compound & system & functional & remark & result \\
\hline
amorphous Ga-Zn oxide (Ga:Zn = 1:1) & defect-free & r2SCAN & such values missed their lab check; a learned potential made the glass & maximum mean magnitude of the ⁶⁷Zn nuclear quadrupole coupling constant C_Q over 8 quenched samples 23.5 MHz; 1σ configurational spread of the mean ⁶⁷Zn quadrupole coupling magnitude C_Q among 8 quenched configurations 1.2 MHz; average magnitude of the ⁷¹Ga quadrupole coupling constant C_Q, mean of 8 quenched samples 15.8 MHz; gallium-71 mean absolute C_Q (min of 8 quenched samples) 13.9 MHz; gallium-71 mean absolute C_Q (max of 8 quenched samples) 16.8 MHz; 1σ inter-sample scatter of the mean ⁷¹Ga NQCC magnitude, C_Q, over 8 quenched models 0.9 MHz \\
amorphous InGaZnO_x (In/Ga/Zn molar ratio 1/3/2) & no defects & HSE06 on r2SCAN geometries & such values missed their lab check; a learned potential made the glass & maximum mean magnitude of the ⁶⁷Zn nuclear quadrupole coupling constant C_Q over 8 quenched samples 24.1 MHz; 1σ configurational spread of the mean ⁶⁷Zn quadrupole coupling magnitude C_Q among 8 quenched configurations 1.1 MHz; average magnitude of the ⁷¹Ga quadrupole coupling constant C_Q, mean of 8 quenched samples 16.7 MHz; gallium-71 mean absolute C_Q (min of 8 quenched samples) 14.9 MHz; gallium-71 mean absolute C_Q (max of 8 quenched samples) 18.7 MHz; 1σ inter-sample scatter of the mean ⁷¹Ga NQCC magnitude, C_Q, over 8 quenched models 1.1 MHz \\
a-GaZnO (Ga:Zn = 2:1) & 24 Zn atoms, pristine, quenched model 4 & r2SCAN with semicore states & such values missed their lab check; a learned potential made the glass & mean abs(C_Q) of Zn-67 over all sites 20.4 MHz; site-averaged magnitude of the ⁶⁷Zn NMR quadrupolar coupling C_Q (23 sites with 4 O in the first coordination shell) 19.4 MHz \\